Simulation summary

* antipolar orthorhombic ZrO₂ (Pbca) with 6.25% N substitution on the anion sublattice and 3.12% compensating vacancies on the O sublattice, variable-cell relaxation to zero stress, Zr₃₂O₅₈N₄ supercell: r2SCAN+rVV10 (remark: not checked against measurements) pseudocubic short-axis length 5.059 Å, intermediate pseudo-cubic cell parameter 5.110 Å, long-axis lattice parameter of the pseudocubic cell 5.233 Å